Computed values

formula & symmetry & case & theory & calculated least direct gap [eV] \\
\hline
NaYTe4O10 & P42/nbc & - & B3LYP & 4.82 \\
Na3Sn2ClF6 & R-3c & on the r2SCAN structure & QSGW & 7.14 \\